Computed values

| compound | symmetry | case | theory | result |
|---|---|---|---|---|
| AsCa2CdSb | Cmc21 | substitutional Bi on the Cd site, 1 of 6 replaced | DFT (r2SCAN) | a-axis length 4.468 Å; lattice constant b 16.88 Å; unit-cell parameter c 7.591 Å; volume change per atom 2.331 % |
| Ag-Ga-Al compound Ag2GaAl4 | R-3m | substitutional Zn on the Ag site, 1 of 8 replaced | DFT (r2SCAN) | a-axis length 2.929 Å; unit-cell parameter c 46.24 Å; mean dopant–neighbour distance over the 12 closest atoms 2.844 Å; volume change per atom -0.451 % |
| Ga3Al3P5As | P2 | - | DFT (r2SCAN) | a-axis length 5.502 Å; lattice constant b 5.497 Å; unit-cell parameter c 8.698 Å |
| TiAl | Pmma | Hf substituting for Ti (next to 6 Al and 6 Ti), 1 in 16 | DFT (r2SCAN) | a-axis length 5.840 Å; lattice constant b 3.921 Å; unit-cell parameter c 5.735 Å; mean dopant–neighbour distance over the 12 closest atoms 2.882 Å; volume change per atom 1.032 % |
| scandium indium aluminum nitride Sc2In3AlN6 | P31m | substitutional Si on the N site (next to 3 In and 1 Sc), 1 of 18 replaced | DFT (r2SCAN) | a-axis length 6.068 Å; unit-cell parameter c 5.550 Å; mean dopant–neighbour distance over the 4 closest atoms 2.475 Å; volume change per atom 3.399 % |
| HfZr2Ti5N8 | R3m | C substituting for N (site 3 of 8), 4.17% C | DFT (r2SCAN) | a-axis length 3.094 Å; unit-cell parameter c 60.47 Å; mean dopant–neighbour distance over the 6 closest atoms 2.113 Å; volume change per atom 0.297 % |
| Ca-Mg-La compound Ca3Mg4La | P4/mmm | - | DFT (r2SCAN) | a-axis length 3.921 Å; unit-cell parameter c 16.39 Å; ρ 2.348 g/cc; mean nearest-neighbour (NN) spacing 3.436 Å; shortest interatomic distance d_min 3.430 Å |
| V2Te | P4/nmm | P substituting for Te, 1 in 8 | r²SCAN+D3(BJ) | a-axis length 3.190 Å; unit-cell parameter c 10.36 Å; mean dopant–neighbour distance over the 9 closest atoms 2.775 Å; volume change per atom -1.428 % |
| Cd7S5Se3Zn | P3m1 | - | DFT (r2SCAN) | a-axis length 4.176 Å; unit-cell parameter c 27.45 Å |
| Cu2O4S2Sb2Y | I4/mmm | substitutional P on the S site, 1 of 8 replaced | r²SCAN+D3(BJ) | a-axis length 3.734 Å; unit-cell parameter c 23.40 Å; mean dopant–neighbour distance over the 4 closest atoms 2.296 Å; volume change per atom -0.304 % |
| CdO6TeTi | P312 | - | hybrid DFT (HSE06) | a-axis length 5.145 Å; unit-cell parameter c 4.849 Å; ρ 5.735 g/cc; mean nearest-neighbour (NN) spacing 1.969 Å; shortest interatomic distance d_min 1.916 Å |
| lithium niobate-type magnesium metatitanate | - | substitutional Mn on the Ti site, 12.5% Mn doping | hybrid DFT (HSE06) | a-axis length 5.047 Å; unit-cell parameter c 13.63 Å; mean dopant–neighbour distance over the 3 closest atoms 1.844 Å; volume change per atom -1.021 % |
| Pt3S2Se4 | - | sheet | DFT (r2SCAN) | a-axis length 3.642 Å; lattice constant b 18.93 Å; mean nearest-neighbour (NN) spacing 2.442 Å; vertical distance between the top and bottom atoms 2.848 Å; average nearest-neighbor distance around Se (CN = 3) 2.508 Å |
| Be2N3P | Cmc21 | substitutional Se on the N site (next to 3 Be and 1 P), 1 of 18 replaced | hybrid DFT (HSE06) | a-axis length 8.552 Å; lattice constant b 4.948 Å; unit-cell parameter c 4.653 Å; mean dopant–neighbour distance over the 4 closest atoms 2.099 Å; volume change per atom 5.892 % |
| palladium nickel germanide PdNi7Ge4 | Pm | substitutional Fe on the Ni site (site 2 of 7), 1 of 14 replaced | DFT (r2SCAN) | a-axis length 5.152 Å; lattice constant b 3.794 Å; unit-cell parameter c 7.371 Å; mean dopant–neighbour distance over the 13 closest atoms 2.589 Å; volume change per atom -0.198 % |
| yttrium scandium indium nitride YSc3In2N6 | C2 | - | DFT (r2SCAN) | a-axis length 5.671 Å; lattice constant b 9.868 Å; unit-cell parameter c 5.625 Å; cell angle beta (conventional cell) 109.6 deg |